## SbSn₄Te₃ [No. 166], (011̄8)-oriented surface
r2SCAN+rVV10 results
surface energy: 0.39 J m⁻²

## MoSeS [P-3m1], (0001) surface
r2SCAN+D4 results
surface energy: 0.15 J m⁻²

## Mn2Ir [Cmcm], (010) surface
r²SCAN results
surface energy: 2.32 J m⁻²

## In₃Pd₂ [No. 164], (101̄0)-oriented surface
r2SCAN+rVV10 results
surface energy: 1.27 J m⁻²

## Ga₂PSb [No. 122], (2 1 1)-oriented surface
r²SCAN results
surface energy: 0.74 J m⁻²

## MgAl2O4 spinel [Fd-3m], (100) surface
r²SCAN results
surface energy: 1.61 J m⁻²
measured: MgAl2O4 (spinel, Fd-3m): mean surface energy 1.8 J/m² (surface enthalpy, derived indirectly, oxide melt solution calorimetry)

## HfIrSn [No. 189], (112̄1)-oriented surface
r²SCAN results
surface energy: 1.38 J m⁻²

## Cu3TeS2 [C2/m], (111) surface
r²SCAN results
remark: perhaps lowered by a distortion
surface energy: 0.25 J m⁻²

## Mg₂SSe₂Zn [No. 36], (3 1 0)-oriented surface
r²SCAN results
surface energy: 0.50 J m⁻²

## FMnPRa [No. 129], (0 0 1)-oriented surface, spin-paired calculation
r²SCAN results
surface energy: 0.80 J m⁻²

## InSbTe₃ [No. 160], (0001)-oriented surface
r²SCAN results
surface energy: 0.05 J m⁻²

## AsGe₃P₂ [No. 12], (2 0 1̄)-oriented surface
r2SCAN+D4 results
surface energy: 0.14 J m⁻²

## MoSi₄W [No. 123], (0 0 1)-oriented surface
r²SCAN results
surface energy: 2.58 J m⁻²

## GeS₄Sr₂ [No. 11], (1 1 2̄)-oriented surface
r²SCAN results
surface energy: 0.40 J m⁻²

## Heusler Co₂SnTi, (1 1 0)-oriented surface
r²SCAN results
surface energy: 2.01 J m⁻²

## TmLu2Fe9 [R-3m], (01-12) surface
r²SCAN results
surface energy: 1.87 J m⁻²